Computed values

Formula, Case, Functional, Remark, Bond distance R(V–O) [angstrom], Bond distance R(V–Cl) [angstrom], Length of the shortest bond from vanadium to surface oxygen [angstrom], V-O bond length to surface (max) [angstrom], Vertical offset Δz from the highest non-H atom of the pre-adsorption surface [angstrom]
amorphous SiO2 with a surface OH density of 4.1 nm⁻², "V atom (in ClOV; bonded to O and Cl, and to 2 O of the surface) of the adsorbed product of the step O-H* + O-VOCl2* → (O)2VOCl* + HCl (earlier: VOCl3 binds at O-H and loses Cl as HCl), surface concentration Γ = 0.69 nm⁻²", r2SCAN+rVV10, "one small patch, and a learned potential made the glass; the surface is metastable, as it has a lower form; the product may have lower forms", 1.57, 2.14, 1.75, 1.78, 0.5